First-principles data

formula  space group  theory  enthalpy of formation [eV atom⁻¹]
GdAgAl  P-62m, No. 189  r²SCAN  -0.4